Computed values

According to DFT (PBE), ScInN2 (P-3m1, trigonal) (uniaxial strain ε = +2.4% along [0001]) has a total energy per atom referenced to zero strain of 6.939 meV atom⁻¹ and a uniaxial stress (+ tensile, − compressive) of 7.732 GPa.
At the MACE-MPA-0 (machine-learned potential) level, In3Ga2AlP6 (Cm, monoclinic) shows an elastic Debye temperature θD of 345.0 K.
At the DFT (PBE) level, Zr2GeSiO8 (C2, monoclinic) shows an atomic volume of 24.8 Å^3/atom.
According to DFT (PBE), a sheet of InS (isotropic in-plane strain of +1.5%) (remark: without LO-TO splitting) has a top zone-centre optical mode of 270 cm^-1.